Computed values

binary-encounter-Bethe (BEB) theory on Hartree-Fock orbitals with an ωB97M-V threshold gives gaseous Sn(OH)(Me-amd) (name: (N,N'-dimethylacetamidinato)(hydroxo)tin) (remark: this method missed its lab check) a maximum total ionisation cross section by electron impact of 19.4 Å².
binary-encounter-Bethe (BEB) theory on Hartree-Fock orbitals with an ωB97M-V threshold predicts that gaseous CBrI3 (name: bromotriiodomethane) (remark: this method missed its lab check) has a maximum total ionisation cross section by electron impact of 20.8 Å².
binary-encounter-Bethe (BEB) theory on G0W0 levels//ωB97X-D3(BJ) predicts that gaseous SnH2(CF3) (name: dihydrido(trifluoromethyl)tin) (remark: this method missed its lab check) has a maximum total ionisation cross section by electron impact of 9.53 Å².
binary-encounter-Bethe (BEB) theory on Hartree-Fock orbitals with an ωB97M-V threshold gives gaseous TeO2F (name: fluorodioxotellurium) (remark: this method missed its lab check) a maximum total ionisation cross section by electron impact of 6.93 Å².
binary-encounter-Bethe (BEB) theory on G0W0 levels//ωB97X-D3(BJ) gives gaseous ZnMe(hfac) (name: (hexafluoroacetylacetonato)(methyl)zinc) (remark: this method missed its lab check) a maximum total ionisation cross section by electron impact of 23.3 Å².
binary-encounter-Bethe (BEB) theory on G0W0 levels//ωB97X-D3(BJ) predicts that gaseous C3H8 (name: propane) (remark: this method missed its lab check) has a maximum total ionisation cross section by electron impact of 9.19 Å².
binary-encounter-Bethe (BEB) theory on G0W0 levels//ωB97X-D3(BJ) predicts that gaseous Al(MeCp) (name: (methylcyclopentadienyl)aluminium) (remark: this method missed its lab check) has a maximum total ionisation cross section by electron impact of 18.6 Å².
binary-encounter-Bethe (BEB) theory on G0W0 levels//ωB97X-D3(BJ) gives gaseous SiFBr2 (name: dibromofluorosilyl radical) (remark: this method missed its lab check) a maximum total ionisation cross section by electron impact of 12.0 Å².
binary-encounter-Bethe (BEB) theory on G0W0 levels//ωB97X-D3(BJ) gives gaseous GeCl2(py) (name: dichloro(pyridine)germanium) (remark: this method missed its lab check) a maximum total ionisation cross section by electron impact of 24.1 Å².
binary-encounter-Bethe (BEB) theory on G0W0 levels//ωB97X-D3(BJ) gives gaseous Me2CO (name: acetone) (remark: this method missed its lab check) a maximum total ionisation cross section by electron impact of 9.38 Å².
binary-encounter-Bethe (BEB) theory on G0W0 levels//ωB97X-D3(BJ) gives gaseous BCl3(thf) (name: trichloro(tetrahydrofuran)boron) (remark: this method missed its lab check) a maximum total ionisation cross section by electron impact of 24.4 Å².
binary-encounter-Bethe (BEB) theory on G0W0 levels//ωB97X-D3(BJ) predicts that gaseous SiMe3(StBu) (name: (tert-butanethiolato)trimethylsilane) (remark: this method missed its lab check) has a maximum total ionisation cross section by electron impact of 29.3 Å².
binary-encounter-Bethe (BEB) theory on G0W0 levels//ωB97X-D3(BJ) predicts that gaseous Hf(SiH3)(NMe2)3 (name: tris(dimethylamido)(silyl)hafnium) (remark: not checked against measurements) has a maximum total ionisation cross section by electron impact of 36.2 Å² and an electron energy E_max at peak ionization cross section of 69 eV.
binary-encounter-Bethe (BEB) theory on G0W0 levels//ωB97X-D3(BJ) gives gaseous BMe2(NH3) (name: amminedimethylboron) (remark: this method missed its lab check) a maximum total ionisation cross section by electron impact of 13.4 Å².
binary-encounter-Bethe (BEB) theory on G0W0 levels//ωB97X-D3(BJ) gives gaseous SnF4(PMe3) (name: tetrafluoro(trimethylphosphine)tin) (remark: this method missed its lab check) a maximum total ionisation cross section by electron impact of 19.6 Å².
binary-encounter-Bethe (BEB) theory on Hartree-Fock orbitals with an ωB97M-V threshold gives gaseous Mn(OH)(acac) (name: (acetylacetonato)(hydroxo)manganese) (remark: not checked against measurements) a maximum total ionisation cross section by electron impact of 17.9 Å² and an electron energy E_max at peak ionization cross section of 90 eV.